Calculated properties

Crystal; Symmetry; System; Method; Remark; Result
CdS; F-43m; in tension along [110], other stresses relaxed; r2SCAN; this method missed its lab check; "ideal strength in tension (first peak of the true stress vs. strain curve) 5.48 GPa; ideal strength to Young's modulus ratio 0.112"
Ti2AlC; P63/mmc; MAX phase, uniaxial tension along [0001], all other stress components relaxed; PBEsol; the same calculation in r2SCAN missed its lab check; ideal strength in tension (first peak of the true stress vs. strain curve) 26.7 GPa